Computed values

compound & space group & functional & mean electron mass [electron masses] \\
\hline
ZnInPS & Pca21 & DFT-r2SCAN & 0.15 \\
copper zinc silicon selenide & I-42m & DFT-r2SCAN & 0.14 \\